Task: estimate the HSE06 result for the (001) surface of In3BiSe [P21/m] (9.6 Å film) (remark: doubtful).
Answer: vacuum work function 3.94 eV

Q: What does HSE06 give for a (100) film of Ir3Co (about 8 Å thick) (remark: doubtful)?
A: The vacuum work function is 5.10 eV.

Q: What does r²SCAN give for the (100) facet of Sc<sub>2</sub>CuGa<sub>2</sub> [P4/mbm, no. 127] (6.4 Å thick film)?
A: The vacuum work function is 3.42 eV.

Task: estimate the r²SCAN result for a (001)-oriented slab of CaMgS<sub>2</sub> (roughly 8 angstroms thick, using the ordered phase's crystallographic axes, outermost magnesium atoms replaced by copper).
Answer: vacuum work function 4.85 eV

Task: estimate the r2SCAN+SOC result for the (100) facet of LaGa<sub>3</sub>Al [I4mm, no. 107] (11.2 Å thick film).
Answer: vacuum work function 3.86 eV

Task: estimate the HSEsol result for the (100) facet of ZrTi<sub>3</sub>Ge<sub>2</sub> [I4mm, no. 107] (5.6 Å thick film).
Answer: vacuum work function 3.78 eV

Q: What does PBEsol give for the (001) facet of Y<sub>3</sub>Se<sub>2</sub>S<sub>2</sub> [C2/m, no. 12] (13.6 Å thick film)?
A: The vacuum work function is 4.02 eV.

Q: What does rev-vdW-DF2 give for the (110) facet of VPt<sub>4</sub>Pd<sub>2</sub> [C2/m, no. 12] (7.0 Å thick film)?
A: The vacuum work function is 5.32 eV.

Q: What does PBEsol give for the (100) surface of LaNiSiN [P4/nmm] (7.6 Å film)?
A: The vacuum work function is 3.00 eV.

Q: What does PBEsol give for a (110) film of MgZrZn2 (about 12 Å thick, with Hf for the outermost Mg)?
A: The vacuum work function is 4.27 eV.

Q: What does LDA give for the (11-20) surface of IrCo2Ni [P-6m2] (6.5 Å film)?
A: The vacuum work function is 4.61 eV.

Q: What does PBEsol give for a (11-20)-oriented slab of SrSn<sub>2</sub>Ge<sub>2</sub> (roughly 10 angstroms thick, using the ordered phase's crystallographic axes)?
A: The vacuum work function is 3.83 eV.